formula & symmetry & system & functional & minimum P-Cu distance [Å] & P offset from the closest perfect-lattice Cu position (a vacancy) [Å] & phosphorus hopping distance [Å] \\
\hline
Cu & Fm$\bar{3}$m, cubic & P interstitial migration, highest saddle point for 3D diffusion, P coordinated by 6 Cu, host Cu displaced from lattice sites & r2SCAN & 2.03 & 1.27 & 1.76 \\